We ran GW (G0W0@PBE) on tetragonal LaAsO4 in I4_1/amd, tetragonal (P = 16 GPa) and found that its calculated E_g is 6.95 eV.

When hexagonal Sr5Bi3 in P6_3/mcm, hexagonal is calculated with revTPSS (remark: doubtful: it includes the strain energy of another functional's geometry), the E_form is -0.95 eV per atom.

When monoclinic Mg2LaTaO6 in C2/m, monoclinic is calculated with revPBE (remark: doubtful: it includes the strain energy of another functional's geometry), the E_form is -2.72 eV per atom.

We ran DFT (r2SCAN) on tetragonal TiGeO4 in P-42_1m, tetragonal and found that its calculated E_g is 1.97 eV.

We ran DFT (PBE) on CdHgSTe in P4/mmm (on the lattice of GeHgSTe) and found that its D(E) averaged from about 0.2 eV below to about 0.2 eV above E_F is 0.267 states/eV per atom.

We ran optB88-vdW on NbPt2Te6 in C2/m (remark: doubtful: the average over energy may be far from the value at the Fermi level itself, and can even change the other way) and found that its D(E) averaged from about 0.2 eV below to about 0.2 eV above E_F is 0.579 states/eV per atom.

We ran DFT (PBEsol) on tetragonal AgBiCr2O8 in I-4, tetragonal ([100], [001] shear strain component = +1.8%) and found that its mean nearest-neighbor separation is 1.787 Å, its shortest Ag nearest-neighbour distance is 2.419 Å and its maximum first-shell bond length around silver is 2.499 Å.

We ran DFT (PBE) on AuAgSc2 in Fm-3m and found that its volume per atom is 19.9 Å^3/atom.

When monoclinic ordered Ga0.75Al0.25N in Cm, monoclinic (-1% biaxial strain parallel to (001)) is calculated with DFT (PBE), the volume per atom is 11.3 Å^3/atom.

When tetragonal TiCo2Ag in P4/mmm, tetragonal is calculated with DFT (PBE), the magnetic moment is 0.21 Bohr magnetons per atom.

We ran DFT (r2SCAN) on tetragonal GeScSbSe2Te2 in I-4m2, tetragonal (uniaxially strained by +1.2% along [001]) and found that its ⟨ε_⊥⟩ is -0.096 %.

When hexagonal TaTi2C2Si in P-6m2, hexagonal (uniaxially strained by +0.8% along [11-20]) is calculated with LAK, the D(E) averaged from about 0.4 eV below to about 0.4 eV above E_F is 0.347 states/eV per atom.